First-principles data

formula; space group; case; theory; remark; result; expt.
Ta2SiC; R-3m; at the lattice parameters of Ta2GaC; HSE; -; theoretical bandgap energy 0.0 eV; -
CsAgSi2; P42/mmc; -; HSE; -; theoretical bandgap energy 1.2 eV; -
K3Ag3BiP; R3m; -; vdW-DF3-opt2; -; "reciprocal of the direction-averaged inverse hole effective mass 0.590 m₀; E_mix (ref. K3Ag3Bi2 and K3Ag3P2, both R-3m) 15.53 meV atom⁻¹"; -
SnGeSi; P3m1; +1% (0001) biaxial strain; SevenNet-l3i5 (machine-learned potential); -; atomic volume 26 Å³/atom; -
AlInSi2S6; Cm; -; PET-MAD-S 1.6+D3(BJ) (machine-learned potential); -; "G_VRH 24.09 GPa; Young's modulus (Voigt–Reuss–Hill average) 59.15 GPa; Γ-point frequency of the computational cell's topmost phonon branch 584.8 cm⁻¹; isotropic Poisson ratio (VRH) 0.228"; -
MgHg2Zn3Te6; P3m1; under uniaxial strain of -1.2% in the [0001] direction; r²SCAN; -; lowest zone-center optical phonon frequency (negative if imaginary) 16.44 cm⁻¹; -
SrNiCuGa; R3m; -; HSE; -; lowest zone-center optical phonon frequency (negative if imaginary) 67.60 cm⁻¹; -
SrCaPt2Mg; Imm2; -; HISS+SOC; -; electronic density of states near the Fermi level (within about 0.2 eV) 0.332 states/eV per atom; -
zinc-blende InP; F-43m; -; HSE; -; theoretical minimum vertical band gap 1.392 eV; band gap = 1.34 eV (298 K)
ScLaPt2Al2; P-3m1; at 4 GPa; r²SCAN; without LO-TO splitting; highest phonon wavenumber at q = 0 (without LO–TO splitting) 345 cm⁻¹; -
CsGaSe2-mC16; C2/c; at the lattice parameters of CsAlSe2; HSE; -; theoretical bandgap energy 3.5 eV; -
Pb4Se3Te; Cmmm; -; HSE; -; "cell length a 8.853 Å; cell length b 12.52 Å; c lattice constant 4.427 Å; mass per unit volume 8.075 g/cm^3; mean nearest-neighbour (NN) spacing 3.098 Å; average distance between Se and its 6 nearest neighbours 3.109 Å"; -